Calculated properties

crystal; system; functional; remark; co-adsorption energy of both molecules before reaction (negative if bound) [eV]; reaction energy (from the separated reactants to the separated products) [eV]; reaction energy (from the separated reactants to the separated products, at the best site found) [eV]; reaction energy (from the separated reactants to the adsorbed products, before desorption) [eV]; desorption energy of both gaseous products [eV]
hydroxylated α-cristobalite SiO2(101) surface with a single-silanol density of 4.9 OH/nm²; "etch step (*O)SiF3 + HF(g) + HF(g) → *OH + HF(g) + SiF4(g) (HF breaking the last Si-O back bond, with a second HF as the proton's relay; once the site has reacted with 2 HF), 1.63 nm² cell"; rev-vdW-DF2//r2SCAN+rVV10; not checked against measurements; -1.26; -0.15; -0.22; -0.94; 0.79